Computed values

CoPdNi$_{2}$ (I-4m2, no. 119), (100)-oriented surface, film 3.6 angstroms in thickness; PBEsol+SOC; surface energy per unit area 2.30 J/m²
Ti$_{6}$CO$_{2}$ (Pnnm, no. 58), (001)-oriented surface, film 17.8 angstroms in thickness; MACE-MPA-0 (machine-learned potential); surface energy per unit area 1.92 J/m²